Computed values

Compound  Symmetry  Theory  Remark  Result
FeRhAu2  P4mm  r2SCAN meta-GGA  -  calculated band gap 0.00 eV
LiH3F4  R-3c  HSE06 hybrid DFT  -  calculated band gap 10.34 eV
Sc3Ge4  Cmcm  r2SCAN meta-GGA  metallic, and in good metals electrons carry most of the heat  bulk over shear modulus 1.56; longitudinal sound speed 5.62 km/s; transverse sound speed 3.31 km/s; mean sound speed 3.66 km/s; Debye temperature 409 K; minimum lattice thermal conductivity 0.96 W/(m K)
Zn2FeTa2O8  C2/c  r2SCAN+U  -  shear modulus 50.7 GPa; Young's modulus 136 GPa; Poisson ratio 0.34; density 7.60 g/cm³; hydrostatic bulk modulus 143 GPa; universal anisotropy index 0.60
Zr5FePt2  Pbam  r2SCAN meta-GGA  -  absorption of a small sphere in water (400 to 700 nm) 13 μm²/μm³; absorption of a small sphere in water (700 to 1350 nm) 4.7 μm²/μm³
LaZr5  P-6m2  r2SCAN meta-GGA  -  field gradient Vzz (La) -16.6 ×10²¹ V/m²; field gradient's asymmetry (La) 0.00; quadrupole coupling size (La) 82.5 MHz; highest NQR line (La) 17.7 MHz
Pb2CrO4(TeO3)  P21/c  r2SCAN meta-GGA  -  distance to the next valence band 0.03 eV
Hf6O  P-31m  r2SCAN meta-GGA  -  volume 19.4 Å³/atom